{"formula": "La3Sn5", "sg": "Cmcm", "xc": "DFT (r2SCAN)", "La 5d partial density of states at the Fermi level per eV per La atom": 0.72, "La 4f partial density of states at the Fermi level per eV per La atom": 0.18, "Sn 5s partial density of states at the Fermi level per eV per Sn atom": 0.084, "Sn 5p partial density of states at the Fermi level per eV per Sn atom": 0.44}
{"formula": "SnPt6La2Si", "sg": "Pmmn", "xc": "DFT (r2SCAN)", "La 5d partial density of states at the Fermi level per eV per La atom": 0.54, "La 4f partial density of states at the Fermi level per eV per La atom": 0.067, "Pt 5d partial density of states at the Fermi level per eV per Pt atom": 0.34, "Sn 5s partial density of states at the Fermi level per eV per Sn atom": 0.054, "Sn 5p partial density of states at the Fermi level per eV per Sn atom": 0.67, "Si 3p partial density of states at the Fermi level per eV per Si atom": 0.44}
{"formula": "Co3La4O10", "sg": "P2_1/c", "xc": "r²SCAN+U", "La 5d partial density of states at the Fermi level per eV per La atom": 0.003, "La 4f partial density of states at the Fermi level per eV per La atom": 0.003, "Co 3d partial density of states at the Fermi level per eV per Co atom": 0.15, "O 2p partial density of states at the Fermi level per eV per O atom": 0.064}
{"formula": "Ag3Zn8Ga2", "sg": "R-3m", "xc": "DFT (r2SCAN)", "Ag 4d partial density of states at the Fermi level per eV per Ag atom": 0.042, "Zn 3d partial density of states at the Fermi level per eV per Zn atom": 0.008, "Ga 4s partial density of states at the Fermi level per eV per Ga atom": 0.096, "Ga 4p partial density of states at the Fermi level per eV per Ga atom": 0.51}
{"formula": "In5Ru2Sc4", "sg": "P2/m", "xc": "DFT (r2SCAN)", "Sc 3d partial density of states at the Fermi level per eV per Sc atom": 0.67, "Ru 4d partial density of states at the Fermi level per eV per Ru atom": 0.52, "In 5s partial density of states at the Fermi level per eV per In atom": 0.048, "In 5p partial density of states at the Fermi level per eV per In atom": 0.43}
{"formula": "Ga4Au4Sr", "sg": "P4_2/nmc", "xc": "DFT (r2SCAN)", "Sr 4d partial density of states at the Fermi level per eV per Sr atom": 0.43, "Au 5d partial density of states at the Fermi level per eV per Au atom": 0.090, "Ga 4s partial density of states at the Fermi level per eV per Ga atom": 0.089, "Ga 4p partial density of states at the Fermi level per eV per Ga atom": 0.42}
{"formula": "BiAg5Y6", "sg": "Immm", "xc": "DFT (r2SCAN)", "Y 4d partial density of states at the Fermi level per eV per Y atom": 1.02, "Ag 4d partial density of states at the Fermi level per eV per Ag atom": 0.066, "Bi 6s partial density of states at the Fermi level per eV per Bi atom": 0.014, "Bi 6p partial density of states at the Fermi level per eV per Bi atom": 0.23}
{"formula": "Ba2IrPt3Sb4", "sg": "P-4m2", "xc": "DFT (r2SCAN)", "Ba 5d partial density of states at the Fermi level per eV per Ba atom": 0.48, "Ir 5d partial density of states at the Fermi level per eV per Ir atom": 1.10, "Pt 5d partial density of states at the Fermi level per eV per Pt atom": 0.36, "Sb 5s partial density of states at the Fermi level per eV per Sb atom": 0.073, "Sb 5p partial density of states at the Fermi level per eV per Sb atom": 0.44}
{"formula": "TiCo2Ni6", "sg": "C2/m", "xc": "DFT (r2SCAN)", "Ti 3d partial density of states at the Fermi level per eV per Ti atom": 0.76, "Co 3d partial density of states at the Fermi level per eV per Co atom": 1.08, "Ni 3d partial density of states at the Fermi level per eV per Ni atom": 0.83}
{"formula": "AlAu4Cu2Y", "sg": "R-3m", "xc": "DFT (r2SCAN)", "Y 4d partial density of states at the Fermi level per eV per Y atom": 0.83, "Cu 3d partial density of states at the Fermi level per eV per Cu atom": 0.099, "Au 5d partial density of states at the Fermi level per eV per Au atom": 0.078, "Al 3p partial density of states at the Fermi level per eV per Al atom": 0.46}
{"formula": "Chevrel-phase Mo6TlSe8", "xc": "DFT (r2SCAN)", "Tl 6s partial density of states at the Fermi level per eV per Tl atom": 0.019, "Tl 6p partial density of states at the Fermi level per eV per Tl atom": 0.16, "Mo 4d partial density of states at the Fermi level per eV per Mo atom": 0.88, "Se 4p partial density of states at the Fermi level per eV per Se atom": 0.37}
{"formula": "alpha-Ta2C", "xc": "DFT (r2SCAN)", "Ta 5d partial density of states at the Fermi level per eV per Ta atom": 0.29, "C 2p partial density of states at the Fermi level per eV per C atom": 0.031}